DFT results

An ordered monolayer of the carboxylic acid C7HF5O2 (R-COOH → RCOO* + ½ H2, R = pentafluorophenyl) on adsorbate-free Cu(111) surface was studied in r2SCAN+rVV10 on rev-vdW-DF2 geometries (remark: not checked against measurements; a small difference, which magnifies errors), where its reaction energy per added molecule (on going from 2.60 to 3.04 per nm², negative if favourable) equals -2.2 eV and its reaction energy per added molecule (on going from 3.04 to 3.64 per nm², negative if favourable) equals -1.8 eV.